* CrTaS$_2$Se$_2$ (P3m1), (0001) plane strained biaxially by +1.5%: rev-vdW-DF2 mean density of states in a window of roughly ±0.2 eV centred on E$_F$ 0.575 states/eV per atom, strain energy per atom 5.596 meV per atom, mean in-plane stress (negative in compression) 3.090 GPa
* TaVS5 (Pm), at 2.5 GPa: PBE mean density of states in a window of roughly ±0.2 eV centred on E$_F$ 0.430 states/eV per atom
* MoVS4, sheet: LDA mean density of states in a window of roughly ±0.2 eV centred on E$_F$ 0.540 states/eV per atom
* LiInPCl (P-6m2): PBEsol mean density of states in a window of roughly ±0.2 eV centred on E$_F$ 0.889 states/eV per atom, mean magnitude of the group velocity on the Fermi surface 2.249 10⁵ m/s
* NdLaTe$_6$, sheet: LDA (remark: doubtful) mean density of states in a window of roughly ±0.2 eV centred on E$_F$ 0.488 states/eV per atom, spin polarization P close to the Fermi level 21.76 %
* 1T-PdTe$_2$, 3 GPa: LDA mean density of states in a window of roughly ±0.2 eV centred on E$_F$ 0.484 states/eV per atom
* Ag$_3$Se$_2$ (P-42$_1$m): PBE mean density of states in a window of roughly ±0.2 eV centred on E$_F$ 0.869 states/eV per atom
* CuZnSe$_2$ (Pmc2$_1$), at the lattice parameters of CuZnS$_2$: rSCAN mean density of states in a window of roughly ±0.2 eV centred on E$_F$ 0.509 states/eV per atom